First-principles data

cobalt monosilicide [P213, No. 198], boron atoms randomly occupying silicon lattice sites, 3.1 per 100 lattice sites, i.e. 6% of the Si sublattice, ferromagnetic initialization / LDA on PBEsol geometries / mean size of an atom's magnetic moment 0.00 μB / largest size of an atom's magnetic moment 0.03 μB